First-principles data

an extra V atom in amorphous Zr41Si11N48, relaxed from the largest voids, mean over sites by PBEsol on r²SCAN geometries (remark: not checked against measurements; a learned potential made the glass) => E_sol vs. bulk V -0.07 eV
InN [P63mc], wurtzite structure, in shear on (0001) along [1-100], other stresses relaxed by HSE06 on r²SCAN geometries (remark: the same calculation in r2SCAN missed its lab check) => theoretical strength in shear τ_th (estimated at the strain of the r²SCAN stress peak) 11.6 GPa
adsorbate-free Mo(110), loss peak (mostly the C-H stretch of CH3 bonded to C; the lower in wavenumber of 2 such) in the infrared difference spectrum (after less before, reacting groups only, field normal to the surface, 20 cm-1 line width) of the step Et* + H* → C2H6 (earlier: C2H6 dissociates at a bond to H), cell area 1.1 nm² by r²SCAN+rVV10 (remark: such values missed their lab check in r2SCAN+rVV10; the product may have lower forms) => harmonic vibrational frequency 2357 cm⁻¹
SrO [Fm-3m], (110) cleavage, cleaved between atomic layers 1.82 Å apart, each surface terminated by both Sr and O by r2SCAN meta-GGA (remark: on a k-mesh that may miss the band edges) => theoretical energy gap E_g with the separation across the cleavage plane rigidly increased by 1.05 Å 3.22 eV, theoretical energy gap E_g with the separation across the cleavage plane rigidly increased by 1.4 Å 2.82 eV, theoretical energy gap E_g with the separation across the cleavage plane rigidly increased by 1.9 Å 2.35 eV, theoretical energy gap E_g with the separation across the cleavage plane rigidly increased by 2.6 Å 1.93 eV, theoretical energy gap E_g with the separation across the cleavage plane rigidly increased by 3.6 Å 1.69 eV
bixbyite Sc2O3, vanadium atom occupying a Sc lattice site, Wyckoff 24d, CN = 6 (O), d_avg = 2.12 Å by DD-RSH-CAM (remark: this method missed its lab check on levels) => ZPL of the conduction-band-to-defect transition (initial charge state +1) 4.44 eV, reorganisation energy λ for electron capture by a centre of charge +1 1.43 eV, avg. phonon energy (e⁻ capture at q = +1) 81 meV, lower-bound Huang-Rhys factor for capture of an electron by the defect with charge +1 17.6, classical activation energy for non-radiative electron capture by a centre of charge +1 1.59 eV, E_em (radiative e⁻ capture, initial charge +1) 3.01 eV
Si-O bond breaking by H2PO4⁻ (aqueous, SiO_xN_y cluster model Si(NH2)3-OSiH3), 3 additional explicit water molecules, 1 M etchant, associative mechanism by PBE0-D3(BJ)/SMD//B3LYP-D4 (remark: this method missed its lab check) => relative Gibbs energy of the pre-reactive complex (25 °C, separated reactants as zero) 3.7 kJ/mol, free energy of TS1 (Si–O formation with H transfer) relative to the isolated reactants at 25 °C 33.0 kJ/mol, ΔG for forming the first intermediate, an adduct, from the separate reactants at 25 °C -20.0 kJ/mol, ΔG(separated reactants → TS2) at 25 °C (H transfer) -10.2 kJ/mol, relative free energy at 25 °C of the adduct formed as the second intermediate, with the sum of the isolated reactants set to zero -34.3 kJ/mol, relative Gibbs energy of intermediate 3 (adduct, 25 °C, separated reactants = 0) -5.8 kJ/mol
*SiF2I2 → *SiF2I + *I on Mo5Si3(110) (Si-terminated) by harmonic transition-state theory on optB88-vdW//rev-vdW-DF2 (remark: the same calculation in rev-vdW-DF2 missed its lab check on barriers) => log10 of the forward rate constant in s⁻¹ at 200 °C 11.2, log10 of the forward rate constant in s⁻¹ at 300 °C 11.4, log10 of the forward rate constant in s⁻¹ at 400 °C 11.6, log10 of the site-normalized backward rate constant in s⁻¹ at unit coverages, 300 °C -4.6, log₁₀ of the surface reaction probability per collision from the gas phase at 300 °C -0.6
monoclinic HfO2(001) hydroxylated to 7.6 bridged OH groups/nm², F atom (bonded to B, and to Hf of the surface) of intact adsorbed BF3, adsorbate coverage of 0.95 per nm² by r²SCAN ΔSCF on r²SCAN+rVV10 geometries (remark: not checked against measurements) => ΔBE(F 1s) vs. F bonded to B in BF3(g) -3.48 eV, initial-state contribution to the F 1s core-level shift relative to F bonded to B in gas-phase BF3 -1.09 eV, electronic relaxation part of the fluorine 1s XPS shift, referenced to F attached to B in BF3 vapour -2.39 eV
dissociation of adsorbed NH3 into adsorbed NH2 and H on CO-precovered Rh(111) (9.9 CO per nm²), surface cell area 1.01 nm² by r²SCAN+rVV10//rev-vdW-DF2 (remark: not checked against measurements; the slab's lower magnetic state isn't used) => energy change of the surface reaction, each species adsorbed on its own 1.03 eV
gas-phase ligand-exchange reaction Sc(CH3)2Cl + Al(CH3)3 → Sc(CH3)3 + Al(CH3)2Cl by ωB97X-D3(BJ) => length of the reacting Sc–Cl bond in the first reactant 2.32 Å, MBO of the reacting Sc–Cl bond in reactant 1 0.99, Hirshfeld partial charge on the Sc atom of the first reactant 0.77 e, Al–C bond length (reacting bond, second reactant) 1.96 Å, Mayer bond order (MBO) of the reactive Al–C bond in the second reactant 1.05, Hirshfeld charge of the aluminum atom in the second reactant 0.59 e
reaction AlH3(N(CH3)3)* → AlH2(N(CH3)3)* + H* on Al-terminated θ-CuAl2(001) precovered with 6.2 I per nm², surface cell area 1.46 nm² by rev-vdW-DF2 (remark: this method missed its lab check on clean surfaces' barriers; the layer rearranges into a higher form than its reference, and a lower one may exist) => E_TS − E_IS, with the adsorbed reactant as initial state 0.54 eV
B-doped silica glass with B/Si = 4/15 (simulated as Si30B8O72), reaction Si-O + H2 → Si-H + H-O of one molecule with one Si-O bond, at one 1.63 Å bond picked for a low transition state and for a low product, with the attacked Si bonded to 4 O, and the leaving O to 1 B and 1 Si at an angle of 137° to the bond, at the transition state by r²SCAN+rVV10 (remark: the glass is a bond-switching model) => QTAIM charge of the attacked Si center 3.21 e, net atomic charge of the leaving O from Bader analysis -1.52 e, net atomic charge of the molecule's attacking H from Bader analysis -0.50 e, Bader charge on the transferred H atom 0.44 e
surface-fluorinated bixbyite In2O3(111) (F coverage: 3.4 atoms/nm²), ligand transfer F* + SiHCl(CH3)2 → H* + SiFCl(CH3)2, which hands H to a top In atom (originally bonded to 3 O and 3 F), 1.78 nm² surface cell by transition-state theory on r²SCAN+rVV10 (remark: this method missed its lab check on barriers; the reagent may bind far more strongly at the surface's O) => log10 of the first-order rate constant in s⁻¹ for reaction of the adsorbed reactant at 150 °C 1.6, log10 of the first-order rate constant in s⁻¹ for reaction of the adsorbed reactant at 250 °C 3.7, log10 of the first-order rate constant in s⁻¹ for reaction of the adsorbed reactant at 350 °C 5.1
β-Si3N4(0001) with 6.0 NH2/nm² and 6.0 NH/nm², band of the C-H stretch of CH3 bonded to N (one mode per cell) at the reacting site after the step N-Hf(NH2)(NEtMe)2* + NH3 → N-Hf(NH2)2(NEtMe)* + HNEtMe (earlier: Hf(NEtMe)4 binds at N-H and loses NEtMe as HNEtMe, then NH3 replaces the grafted group's NEtMe with NH2, releasing HNEtMe), cell area 1.5 nm² by GGA-PBEsol (remark: not checked against measurements; the product may have lower forms) => integrated IR absorption intensity per cell, polarised along the surface normal 42 km/mol
hydroxylated anatase TiO2(001) at a terminal OH coverage of 4.7 nm⁻², Si atom (in C4H13N2Si; bonded to H and 2 N, and to O of the surface) of the adsorbed product of the step O-H* + SiH(NMe2)3 → O-SiH(NMe2)2* + HNMe2, adsorbate coverage of 0.78 per nm² by HSE06 ΔSCF on r²SCAN+rVV10 geometries (remark: its lab check passed, but had no case like this; the real surface's full reconstruction is left out; the product may have lower forms) => Si 2p3/2 binding energy (referenced to the vacuum level of the adsorbate-free surface, calibrated to one measured line) 106.89 eV
α-cristobalite SiO2(101) with 4.9 single silanols per nm², etch step (*O)3Si(OH) + HF(g) + NH3(g) → (*O)2SiF(OH) + *OH + NH3(g) (HF breaking the Si-O back bond, with NH3 as the proton's relay), 1.63 nm² cell by RPBE//r²SCAN+rVV10 (remark: not checked against measurements; a better way to the gas may need less; the product is barely a minimum) => product desorption energy 0.27 eV